Calculations on orthorhombic rubidium copper chloride Rb2CuCl4 in Cmce with r²SCANh yield a formation energy per atom of -1.66 eV per atom.
With HSEsol, we obtain for O'3-NiNaO2 in C2/m an isotropic shear modulus of 89.1 GPa, an isotropic Young's modulus of 220 GPa, a polycrystalline Poisson's ratio ν of 0.237, an elastic stiffness constant C11 of 240 GPa, an elastic stiffness constant C12 of 80.2 GPa and an elastic stiffness constant C13 of 62.4 GPa.
Calculations on double perovskite NbAlCa2O6 with revPBE yield an electronic contribution to the dielectric constant of 4.57.
Calculations on CdI2-type CoI2 with PBE0 yield a m_spin(Co) of 2.65 μ_B.
With PBE+D3, we obtain for Al2ZnO4 spinel a unit-cell parameter a of 8.118 Å. Measurements on Al2ZnO4 (Fd-3m) find a = 8.085 Å (gahnite, spinel, 299 K, X-ray diffraction).
With PBE, we obtain for δ-Er2S3 a formation energy per atom of -2.08 eV per atom.
Calculations on orthorhombic barium bismuth indium selenide Ba2BiInSe5 in Cmc2_1 with BEEF-vdW yield a theoretical band gap Eg of 1.08 eV. As measured, it has a band gap of 1.4 eV.
Calculations on Ga5Gd3O12 garnet with HSE06 yield a m_spin(Gd) of 6.89 μ_B.
With LDA, we obtain for filled skutterudite Fe4PrP12 a formation energy per atom of -0.76 eV per atom.
With RPBE, we obtain for HoFeO3 in Pnma (remark: in its own antiferromagnetic order; 4f moments left out) a net spin moment of 0.00 μB/atom. In experiments on HoFeO3 (Pnma), the saturation moment per atom is 0.0082 μB (orthoferrite, in a saturating field, weak ferromagnetic moment of canted antiferromagnet).
With MS2, we obtain for NASICON-type RbTi2P3O12 a theoretical band gap Eg of 3.10 eV.
Calculations on A15 IrTi3 in Pm-3n with BEEF-vdW yield a m_spin(Ti) of 0.00 μ_B.
Calculations on tetragonal Cu3Ba2O4Cl2 in I4/mmm with HSE06 yield a theoretical band gap Eg of 2.09 eV.
Calculations on defect chalcopyrite In2CdTe4 in I-4 with r²SCAN+D3 yield a formation energy per atom of -0.48 eV per atom.
With G0W0@HSE06, we obtain for PdSe in P42/mbc (on the r2SCAN structure) a theoretical band gap Eg of 1.00 eV. As measured, PdSe (B34, P42/m) has a band gap of 0.2 eV (polycrystal, thermal gap, n-type).
With r²SCAN+D4, we obtain for Al2CuO4 spinel a m_spin(Cu) of 0.69 μ_B.